Simulation summary

180° domain wall of (110) orientation in HfO$_{2}$ in its polar orthorhombic Pca2_1 structure, with the tetragonal pattern reversed and the polar layers shifted by half a cell / r²SCAN+rVV10 (remark: not checked against measurements) / γ$_{DW}$ 790.9 mJ/m² / E$_{b}$ for whole-wall migration by one step, oxygen staying within its cation tetrahedron 134.8 mJ/m² / polarization change across the domain wall, O staying in its cation tetrahedron 108.0 μC/cm² / domain-wall expansion (wall-normal) 1 pm
wurtzite BeO (P63mc), P on O's site, charge -1, no free-carrier scattering, 1e20 defects/cm³ / HSE06 (partly with r²SCAN force constants) + T-matrix and Boltzmann transport (remark: the same calculation in r2SCAN missed its lab check on dopants that give free carriers; the defect's scattering is probably a little low; the change in the bonds probably reaches beyond the atoms calculated) / avg. phonon-defect scattering rate (ΔIFC only, f = 3 THz) 0.66 ns⁻¹ / avg. phonon-defect scattering rate (ΔIFC only, f = 4 THz) 2.4 ns⁻¹ / avg. phonon-defect scattering rate (ΔIFC only, f = 6 THz) 17 ns⁻¹ / avg. phonon-defect scattering rate (ΔIFC only, f = 8 THz) 87 ns⁻¹ / avg. phonon-defect scattering rate (ΔIFC only, f = 12 THz) 120 ns⁻¹ / avg. phonon-defect scattering rate (ΔIFC only, f = 16 THz) 98 ns⁻¹
gas-phase formation of SiCl$_{3}$CH$_{2}$CH$_{3}$ and Zn(C$_{2}$H$_{5}$)Cl from SiCl$_{4}$ and Zn(C$_{2}$H$_{5}$)$_{2}$ via ligand exchange / ωB97X-D3(BJ) / Si–Cl bond distance (reacting bond, first reactant) 2.02 Å / Mayer bond order in reactant 1 of the Si–Cl bond involved in the reaction 1.25 / Hirshfeld atomic charge on silicon in reactant 1 0.34 e / second reactant's reacting Zn–C bond length 1.96 Å / MBO of the reacting Zn–C bond in reactant 2 0.97 / q(Zn) (Hirshfeld, second reactant) 0.48 e
reaction Rh(CH2CHCHCH2)(Cp)* + H* → Rh(CH2CHCHCH2)* + CpH* on Rh(111) / rev-vdW-DF2 (remark: this method missed its lab check; the saddle is only one stage's, and another may be higher; a lower path, on which other bonds change too, may exist; DFT didn't follow the whole path) / E$_{a}$ relative to separately adsorbed reactants 1.48 eV